compound & case & method & remark & adsorption energy penalty vs. the clean surface (positive = weaker binding) [eV] \\
\hline
N$_2$O on Me-amd-precovered Ru(0001) (3.1 Me-amd/nm²) & 1.59 nm² cell, Me-amd: N,N'-dimethylacetamidinate & rev-vdW-DF2 & this method missed its lab check on clean surfaces; an adsorbed state may be short-lived; the clean surface's cell may differ in width & 0.02 \\
COOH adsorbed on Rh(211) precovered with 1.7 hfac per nm² & 1.78 nm² cell, hfac: hexafluoroacetylacetonate & RPBE//rev-vdW-DF2 & the same calculation in rev-vdW-DF2 missed its lab check on clean surfaces; the layer has a lower arrangement that the search missed; the search may have missed a lower arrangement of the layer; the clean surface's cell may differ in width & -0.08 \\
IrCl(CO)$_3$ adsorbed on the Ir(111) surface precovered with 15.5 × 10^14 Zn atoms/cm² & supercell area of 1.03 nm² & RPBE//rev-vdW-DF2 & the same calculation in rev-vdW-DF2 missed its lab check on clean surfaces; it may split as it lands; it binds differently on the clean surface & 1.50 \\
MoCl$_5$ adsorbed on the Mo(110) surface precovered with 14.3 × 10^14 Al atoms/cm² & supercell area of 1.12 nm² & RPBE//rev-vdW-DF2 & the same calculation in rev-vdW-DF2 missed its lab check on clean surfaces; it may split as it lands; an adsorbed state may be short-lived & 1.51 \\
SiH$_4$ adsorbed on I-precovered (5.9 nm⁻²) Si-terminated Mo$_3$Si(110) & supercell area of 1.35 nm² & r²SCAN+rVV10//rev-vdW-DF2 & the same calculation in rev-vdW-DF2 missed its lab check on clean surfaces; it binds differently on the clean surface & 1.35 \\
Ni(acac)2 adsorbed on Ni/Si-terminated NiSi(111) precovered with 3.9 I per nm² & 1.54 nm² cell, acac: acetylacetonate & RPBE//rev-vdW-DF2 & the same calculation in rev-vdW-DF2 missed its lab check on clean surfaces; it binds differently on the clean surface & 1.67 \\
SiH$_3$N(CH$_3$)$_2$(ads) on CoSi$_2$(111) (Si-term., 6.3 CH$_2$CHCH$_2$/nm² preadsorbed) & supercell area of 1.12 nm² & r²SCAN+rVV10//rev-vdW-DF2 & the same calculation in rev-vdW-DF2 missed its lab check on clean surfaces; the surface itself rearranges; the search may have missed a lower arrangement of the layer; it binds differently on the clean surface & 0.74 \\